Si(110) with a SiO2 interlayer beneath HfO2, Si dangling bond (backed by three Si, a centre of the Pb family) near the interface, 0.7 Å into the Si from interface 1, the upper (110) face of Si against SiO2, total charge 0, reaction: Si• + H2 → Si-H + H
functional: r²SCAN+rVV10
remark: one path at one site in one model; a doubtful saddle; no saddle lies above both ends; the same calculation in HSE06 missed its lab check
energy barrier from the initial state to the transition state: 1.03 eV

the gas-phase dissociation WO2H2 → W(O)H2 + O
functional: ωB97M-V//ωB97X-D3(BJ)
remark: not checked against measurements
BDE at 0 K: 7.30 eV

VAl10 (Fd-3m)
functional: rev-vdW-DF2
formation energy: -0.1 eV per atom

Ga,Ta-codoped polar orthorhombic ZrO2 (Pca2₁) with 3.12% Ga and 3.12% Ta on the cation sites, stress-free, one quasi-random Zr30GaTaO64 cell, uniform polarization reversal with oxygen crossing the cation planes, through Pbcm
functional: HSE06 on r²SCAN+rVV10 geometries
theoretical bandgap energy (at the transition state): 5.3 eV

wurtzite GaN (P63mc), Sn on Ga's site next to interstitial H, charge 0
functional: r2SCAN
remark: such values missed their lab check
ΔEB(N 1s) w.r.t. perfect bulk (initial-state approx., 1 atom, 2.0 Å from defect center): 0.10 eV
N 1s core-electron binding energy shift ΔCEBE referenced to defect-free bulk (initial-state model, mean of 2 atoms at a distance of 2.1 Å from the defect centre): -0.09 eV
initial-state N 1s BE shift vs. pristine bulk (one atom at 2.9 Å from the defect center, lower-valued of 2 distinct environments there): -0.24 eV
initial-state ΔEB(N 1s) w.r.t. perfect crystal (avg. of 2 atoms at r = 2.9 Å from defect center, higher-valued of 2 site types at this r): -0.08 eV
ΔEB(N 1s) w.r.t. perfect bulk (initial-state approx., 1 atom, 3.0 Å from defect center): 0.33 eV
ΔEB(N 1s) w.r.t. perfect bulk (initial-state approx., 1 atom, 3.7 Å from defect center): 0.12 eV

Sc,Nb-codoped polar orthorhombic ZrO2 (Pca2₁) with 6.25% Sc and 6.25% Nb on the cation sites, stress-free, one quasi-random Zr28Sc2Nb2O64 cell, uniform polarization reversal with oxygen crossing the cation planes, through Pbcm
functional: LDA
remark: the same calculation in r2SCAN+rVV10 missed its lab check; real films switch at far lower fields
homogeneous-switching coercive field from the path's steepest slope, forward: 14.4 MV/cm
ideal coercive field from the steepest point of the switching energy profile, backward: 14.3 MV/cm

cyclo[C(CH3)(SiCl2)CHCHCHCH] adsorbed on Si-terminated PtSi(011) (axes b < a < c)
functional: r²SCAN+rVV10//rev-vdW-DF2
remark: the same calculation in rev-vdW-DF2 missed its lab check
formation energy w.r.t. CH4(g) + SiH4(g) + HCl(g) + H2(g): 2.79 eV

gas-phase dissociative electron attachment e⁻ + BMe2(OAc) → BMe2⁻ + OAc
functional: PBE0-D3(BJ)//ωB97X-D3(BJ)
remark: not checked against measurements
Eth (thermochemical, 0 K): 5.59 eV

Ti2N (P42/mnm), interstitial C, another low site, C takes a site of N and pushes that atom out, C next to 6 Ti and 1 N, host N displaced off the lattice sites, 0.13 Å from the nearest ideal N site
functional: PBEsol on rescaled r²SCAN geometries
remark: not checked against measurements; the lowest interstitial has a host atom off its site, which may take a high barrier to reach
relative energy (above r2SCAN's most stable site, which has C next to 6 Ti, host N displaced off the lattice sites; without zero-point energy): 0.04 eV

homolytic cleavage of the C–S bond in gaseous CS
functional: r²SCAN-D4//ωB97X-D3(BJ)
remark: not checked against measurements
BDE at 0 K: 7.22 eV

clean TiN(100), reaction [C6H5N]H* + Mo(NtBu)2(NMe2)2 → [C6H5N]Mo(NtBu)2(NMe2)* + HNMe2 (Mo(NtBu)2(NMe2)2 = bis(tert-butylimido)bis(dimethylamido)molybdenum) at a full inhibitor layer of aniline (bound by aniline → C6H6N* + ½ H2; 4.5 per nm²), less one molecule per cell,, 1.78 nm² cell
functional: optB88-vdW//r²SCAN+rVV10
remark: not checked against measurements; an unconfirmed saddle
ΔE‡ relative to the separated reactants: 0.53 eV
reaction barrier from the adsorbed state: 1.55 eV

gaseous IF4, name: iodine tetrafluoride
functional: binary-encounter-Bethe (BEB) theory on Hartree-Fock orbitals with an ωB97M-V threshold
remark: not checked against measurements
total electron-impact ionization cross section Q_ion(12 eV): 0.0166 Å²
total electron-impact ionization cross section Q_ion(15 eV): 0.148 Å²
total electron-impact ionization cross section Q_ion(20 eV): 0.720 Å²
total electron-impact ionization cross section Q_ion(30 eV): 2.89 Å²
total electron-impact ionization cross section Q_ion(50 eV): 5.45 Å²
total electron-impact ionization cross section Q_ion(70 eV): 6.58 Å²

amorphous Ta2O5 with 4.7 OH per 100 Å² of surface, reaction O-[C3H9Si]* + HfCl4 → O-HfCl3* + [C3H9Si]Cl at a full inhibitor layer of (dimethylamino)trimethylsilane (bound by SiMe3(NMe2) + H* → SiC3H9* + C2H7N; 3.9 per nm²), 1.27 nm² cell
functional: r²SCAN+rVV10
remark: one patch of a glass that a learned potential made; the slab has a lower form
r‡(Si–Cl) for the reacting atoms: 2.33 angstrom
r‡(Hf–O) for the reacting atoms: 4.58 angstrom
r‡(Si–O) for the reacting atoms: 2.28 angstrom
r‡(Hf–Cl) for the reacting atoms: 2.45 angstrom

HCl adsorbed on zinc-blende ZnS(110), with one H2S for each top Zn, a third of them split into SH and H, coverage 0.82 per nm², intact
functional: rev-vdW-DF2//r²SCAN+rVV10
remark: not checked against measurements; the surface is metastable, as it has a lower form; at best metastable, as a reacted form is lower in r2SCAN+rVV10
adsorption energy, defined as E(adsorbate/surface) − E(surface) − E(free adsorbate): -0.43 eV

gaseous VBr4, name: vanadium tetrabromide
functional: binary-encounter-Bethe (BEB) theory on Hartree-Fock orbitals with an ωB97M-V threshold
remark: not checked against measurements; its ionization threshold is unsure; Hartree-Fock's electronic state may differ from DFT's
maximum total ionisation cross section by electron impact: 18.0 Å²
E(σ_max) for electron-impact ionization: 66 eV

Mo(110), with half a layer of O in threefold hollows (2×1), one impact of a neutral 25 eV Ar atom, incident along the normal, aimed at a point 0.1 Å from the highest Mo atom, on a line that passes 1.77 Å from O 1.1 Å above the top and 1.78 Å from O 1.1 Å above the top, slab at 0 K, at the moment of the greatest force on the projectile
functional: PBEsol on r²SCAN geometries
remark: not checked against measurements; one trajectory, not a mean
potential energy relative to the slab at rest and the projectile at infinity: 16.37 eV